DFT results

Al2O3 (R-3); HSE06@PBE; theoretical Eg^dir: 7.775 eV [expt.: Al2O3 (α, R-3c): band gap = 8.8 eV (300 K)]
Nb1 Pd1 S6 Ta1 (Cm, monoclinic), free-standing 2D crystal, 2 layers; PBE+D3(BJ); WF: 5.57 eV
Mo1 Nb3 Ta2 (P3̄m1, trigonal); rSCAN (remark: doubtful: it includes the strain energy of another functional's geometry); formation energy referenced to the Pm3̄m phases of TaNb and NbMo: 5.814 meV/atom
C1 Si3 (P4̄m2, tetragonal), arsenic on the silicon site (AsSi) (next to 4 Si), under +1.2% of biaxial strain in the (001) plane, 1 in 24; rev-vdW-DF2; substitution energy: 0.01 eV